Calculations on the gas-phase dissociative electron attachment e⁻ + AlCpH → AlCp + H⁻ with PBE0-D3(BJ)//ωB97X-D3(BJ) (remark: not checked against measurements) yield a 0 K thermochemical limit for the reaction of 0.62 eV.

With B2GP-PLYP-D3(BJ)//ωB97X-D3(BJ), we obtain for the reaction AlHI₂(g) + e⁻ → AlHI⁺(g) + I(g) + 2e⁻ (remark: not checked against measurements) a 0 K thermochemical limit for the reaction of 10.54 eV.